Computed values

[LAK on r2SCAN geometries] amorphous In-Ga mixed oxide with a molar In-to-Ga ratio of 1:1, O atom (bonded to 3 In and 1 Ga; 3.12 Å from the defect) at interstitial H (charge -1; as a hydroxyl; nearest metals Ga at 2.6 Å, In at 2.6 Å, In at 2.6 Å, In at 2.7 Å and In at 3.2 Å) (remark: such values missed their lab check; a learned potential made the glass; it may ionize in a larger cell; metals trap two of the electrons, and in HSE06 such forms are almost never as stable as charge +1): C_Q (e²qQ/h) of ¹⁷O = -1.92 MHz
[r2SCAN-D4//ωB97X-D3(BJ)] gas-phase dissociative ionization e⁻ + Co(CO)2(NO)(NCMe) → Co(CO)2(NO)⁺ + MeCN + 2 e⁻, NCMe: acetonitrile (remark: not checked against measurements): thermochemical reaction threshold ΔE(0 K) = 9.27 eV
[B2GP-PLYP-D3(BJ)//ωB97X-D3(BJ)] the gas-phase dissociative ionization e⁻ + TaCl3(OEt) → TaCl3 + OEt⁺ (rearranged) + 2 e⁻ (remark: not checked against measurements; a ground state's spin is unsure): thermochemical reaction threshold ΔE(0 K) = 10.96 eV
[optB88-vdW//rev-vdW-DF2] reaction Ru(CH3)(Cp)* → Ru(CH3)* + (Cp)* on Ru(0001) (remark: this method puts whole depositions too far uphill): reaction energy with each species adsorbed separately = -0.48 eV
[LC-ωPBE-D3(BJ)/SMD//B3LYP-D4 with no outer waters and a literature proton hydration energy] aqueous half-reaction [Cu(C3H4N2)2(H2O)4]²⁺ + e⁻ ⇌ [Cu(C3H4N2)2]⁺ + 4 H2O, ligand, in any protonation state: pyrazole (remark: the same calculation in ωB97M-V/SMD missed its lab check; the method's mean absolute error on like measurements is 0.44 V): standard half-cell reduction potential versus SHE = 1.02 V
[DFT-HSE06] sapphire (Al2O3), rhodium interstitial, net spin 0 μB at charge -1 and 1 μB at charge -2 (remark: the same atoms are lower as another defect; from an extrapolated curve; such values missed their lab check): relaxation energy in charge state -2, from the equilibrium geometry of charge state -1 = 1.71 eV, Huang–Rhys factor in charge state -2, starting from the geometry of charge state -1 = 43
[ωB97M-V//ωB97X-D3(BJ)] W(NH2)⁻ + NH2 channel of dissociative attachment to W(NH2)2 in the gas phase (remark: not checked against measurements; a ground state's spin is unsure): thermochemical reaction threshold ΔE(0 K) = 3.32 eV
[ωB97M-V//ωB97X-D3(BJ)] gas-phase dissociation TaCl3(NEtMe)⁻ → TaCl3 + NEtMe⁻ (remark: not checked against measurements; a ground state's spin is unsure; spin-contaminated): 0 K dissociation energy = 4.29 eV
[PBE0-D3(BJ)] gas-phase reaction PbI3 → PbI2 + I: DH_298 (bond dissociation enthalpy) = 69.9 kJ/mol, reaction entropy at 298 K and 1 bar = 121 J/(mol K)
[DFT-r2SCAN] amorphous In-Ga-Zn-O (In:Ga:Zn = 1:1:2), O atom (bonded to 1 In, 1 Ga and 1 Zn; to 2 In, 1 Ga and 1 Zn without the defect; 2.63 Å from the defect) at an O vacancy holding one H (charge -1; as H on metal; the missing O was bonded to 1 In, 1 Ga and 2 Zn; nearest metals In at 1.7 Å, In at 2.1 Å, Zn at 2.2 Å, Ga at 2.7 Å and Zn at 3.2 Å) (remark: not checked against measurements; a learned potential made the glass; metals trap two of the electrons, and in HSE06 such forms are almost never as stable as charge +1; includes a lasting rearrangement of the glass; without the cell's charged background, about 0.2 eV higher per unit of positive charge; with the core hole its sign may differ): O 1s XPS binding energy shift (initial-state approximation) referenced to the mean of all O sites in the defect-free film = -0.20 eV, initial-state O 1s core-level shift (CLS) from the same atom's binding energy in the pristine structure = -0.27 eV
[LAK on r2SCAN geometries] amorphous In-Ga-Zn oxide (In:Ga:Zn = 1:3:6), Zn atom (bonded to 3 O; 3.81 Å from the defect) at an O vacancy (charge 0; the missing O was bonded to 2 Ga and 1 Zn; nearest metals Ga at 1.3 Å, Ga at 1.7 Å, Zn at 2.3 Å, Ga at 3.1 Å and Zn at 3.1 Å) (remark: such values missed their lab check; a learned potential made the glass): ⁶⁷Zn C_Q = 56.2 MHz
[rev-vdW-DF2] Ge(100)-(2×1), with one H on each dimer atom, band of the bend of GeH bonded to three Ge (8 modes per cell) at the reacting site before the step Ge-H* + Hf(NMe2)4 → Ge-Hf(NMe2)3* + HNMe2, 1.3 nm² cell (remark: not checked against measurements): I_IR per cell (E ⊥ surface) = 1.0 km/mol
[ωB97M-V/C-PCM//B3LYP-D4] aqueous cleavage of the Si-H bond of Si(AsH2)(SiH3)(OH)-H (a cluster model of silicon with arsenic) by F⁻, 3 further explicit waters, etchant at 1 mol/L, an alternative to the lowest path found, associative path (remark: this method missed its lab check): free energy of activation ΔG_act (25 °C, max. rise from reactants or any prior minimum) = 82.3 kJ/mol
[DFT-r2SCAN] near-interfacial V_Si center in a SiO2-on-Si(110) stack, 1.0 Å into the Si from interface 1, at a site bonded to 1 O + 3 Si (remark: one site in one model; one charge is only metastable; includes a wider rearrangement of the stack; the same calculation in HSE06 missed its lab check): +1/0 CTL with respect to the VBM of Si = -0.02 eV, 0/-1 CTL with respect to the VBM of Si = 0.79 eV, -1/-2 CTL with respect to the VBM of Si = 1.19 eV
[rev-vdW-DF2] RuO3 adsorbed on Al-terminated RuAl(100): ΔZPE_ads = 0.05 eV, net charge of the adsorbed species by Bader analysis = -3.84 e, adsorption-induced work function shift Δφ for a surface area of 1.07 nm² per adsorbate = 1.05 eV, largest harmonic frequency of the adsorbed species = 663 cm⁻¹
[PBE0-D3(BJ)] the gas-phase reaction In(OiPr)3 + NH3 → In(NH2)(OiPr)2 + iPrOH: modulus of the imaginary harmonic frequency of the transition structure = 1083 cm⁻¹, transition-state N-H bond length (bond being broken) = 1.336 Å, transition-state In-O bond length (bond being broken) = 2.192 Å, internuclear distance of the partially formed O-H bond in the activated complex = 1.187 Å, internuclear distance of the partially formed In-N bond in the activated complex = 2.158 Å